[PBEsol on r²SCAN geometries] substitutional Ti on the W site in amorphous W4N, averaged over sites (remark: not checked against measurements; a learned potential made the glass; other atoms move most in some hops; only 2 sites gave a value; sites were chosen for an easy hop of the host's atom): activation energy of the vacancy hop relative to that of W itself (difference in barriers minus vacancy binding) = -0.76 eV
[RPBE on r²SCAN geometries] substitutional Ir on the W site in amorphous W2N, averaged over sites (remark: not checked against measurements; a learned potential made the glass; some hops differ from the host atom's; some hops end in hardly any well; sites were chosen for an easy hop of the host's atom): activation energy of the vacancy hop relative to that of W itself (difference in barriers minus vacancy binding) = -0.02 eV